Calculated properties

According to r2SCAN+U and HSE06, CrZrNbO6 in P42nm (remark: signs depend on the cell's orientation) has a piezoelectric strain coefficient (d15) of -3.9 pC/N, a piezoelectric strain coefficient (d31) of -1.1 pC/N and a piezoelectric strain coefficient (d33) of -0.1 pC/N. According to DFT-r2SCAN, Pb3TiO5 in P21 (remark: signs depend on the cell's orientation) has a piezoelectric strain coefficient (d14) of -2.1 pC/N, a piezoelectric strain coefficient (d16) of -4.8 pC/N, a piezoelectric strain coefficient (d21) of -0.2 pC/N, a piezoelectric strain coefficient (d22) of -4.7 pC/N, a piezoelectric strain coefficient (d23) of 0.6 pC/N and a piezoelectric strain coefficient (d25) of 2.6 pC/N. According to DFT-r2SCAN, lanthanum hafnate in Cmc21 (remark: signs depend on the cell's orientation) has a piezoelectric strain coefficient (d15) of 1.3 pC/N, a piezoelectric strain coefficient (d24) of 17.8 pC/N, a piezoelectric strain coefficient (d31) of -7.1 pC/N, a piezoelectric strain coefficient (d32) of 26.8 pC/N and a piezoelectric strain coefficient (d33) of 3.8 pC/N. At the DFT-r2SCAN level, magnesium sulfide in R3m (remark: signs depend on the cell's orientation) shows a piezoelectric strain coefficient (d15) of -9.1 pC/N, a piezoelectric strain coefficient (d22) of 1.3 pC/N, a piezoelectric strain coefficient (d31) of -4.4 pC/N and a piezoelectric strain coefficient (d33) of 9.3 pC/N.